DFT results

Within r²SCAN, with the LDA for the positron, tetragonal KHf2N3 in No. 139 (remark: may be too short) is found to have a bulk positron lifetime of 161 ps.

cubic Laves phase YbNi2 was studied in r²SCAN, with the LDA for the positron, where its bulk positron lifetime equals 119 ps.